- Y3Mn2As2F7 (Imm2): r2SCAN+U formation energy -3.14 eV/atom